{"formula": "transition state of the gas-phase oxidative addition Ir(hfac)(CO)2 + HCl → IrH(hfac)Cl(CO)2", "case": "singlet path; hfac: hexafluoroacetylacetonate", "xc": "ωB97X-D3(BJ)", "Cl-H distance (breaking bond) [Å]": 1.63, "Cl-H Mayer bond order (breaking bond)": 0.43, "Ir-Cl distance (forming bond) [Å]": 2.56, "Ir-Cl Mayer bond order (forming bond)": 0.49, "Ir-H distance (forming bond) [Å]": 1.66, "Ir-H Mayer bond order (forming bond)": 0.54}
{"formula": "the gas-phase oxidative addition TaHCp2 + HCl → TaH2Cp2Cl", "xc": "ωB97X-D3(BJ)", "remark": "the path may end in a higher isomer of the product", "Cl-H distance (broken bond, in the product) [Å]": 3.86, "Cl-H Mayer bond order (broken bond, in the product)": 0.00, "Ta-Cl distance (new bond in the product) [Å]": 2.49, "Ta-Cl Mayer bond order (new bond in the product)": 0.84, "Ta-H distance (new bond in the product) [Å]": 1.72, "Ta-H Mayer bond order (new bond in the product)": 0.84}